With LDA, we obtain for a bilayer of α-In2Se3-type In2Te3 (fourfold side down) in AbBcA CaAbC stacking (site order: bottom to top, uppercase = anion) (remark: not checked against measurements; rough, as the gap is nearly or fully closed; a layer's own planes slip at some shifts, so it may keep its form only by symmetry) an energy relative to AbBcA BcCaB stacking of 27.11 meV per unit cell, an interlayer spacing between the facing atomic planes of 3.068 Å, an electrostatic potential step (vacuum above minus below) of -1447.7 mV, an interlayer shear mode of rigid layers of 11.3 cm-1 and an interlayer breathing mode of rigid layers of 21.2 cm-1.